Calculated properties

When monoclinic CdMgBi2CaI2Br10 in C2, #5 (gap: G0W0, wavelength: 589, thickness: 500) is calculated with G₀W₀@r²SCAN (with r²SCAN's spin-orbit coupling added), the theoretical band gap with spin-orbit coupling is 3.21 eV and the theoretical excess of the least direct gap over the band gap with spin-orbit coupling is 0.14 eV.
We ran HSE06 on triclinic Al36AuB11N48 in P1, #1 and found that its theoretical band gap with spin-orbit coupling is 1.29 eV.
We ran r²SCANh on triclinic Ti6ZrSr8TeO24 in P1, #1 and found that its theoretical band gap with spin-orbit coupling is 2.20 eV, its density is 5.26 g/cm³ and its energy above competing phases is 56 meV/atom.
When Ni8CrGe8Te7O48 in P312 is calculated with r²SCAN+U, the theoretical band gap with spin-orbit coupling is 1.35 eV.